Simulation summary

## CaHfN2 (No. 166), carriers: holes
HSE06 without spin-orbit coupling, at 300 K results
non-SOC HSE06 hole DOS mass: 0.84 m0